Computed values

[RPBE//r2SCAN+rVV10] initially bare Si0.5Ge0.5(100), with buckled dimers (p(2×2)), after adsorbing 1.6 F per nm², reaction HF(g) → F(surface) + 1/2 H2(g), 1.23 nm² cell (remark: r2SCAN+rVV10 missed its lab check on metals; one random arrangement of the alloy): integral reaction energy at this coverage, averaged from zero coverage = -1.41 eV
[r2SCAN ΔSCF] cubic Y2O3 (Ia-3), N on O's site next to interstitial H, charge 0, atom: N with 1 H at 1.03 Å, 4 Y at 2.31 to 2.39 Å and 1 O at 2.96 Å, part of the defect (remark: such values missed their lab check): N 1s binding energy minus that of nitrogen substituting for oxygen in charge state -1 = 2.13 eV, initial-state contribution to the N 1s core-level shift relative to substitutional N on the O site in charge state -1 = 1.51 eV, final-state component of the N 1s CLS (vs. N_O with q = -1) = 0.62 eV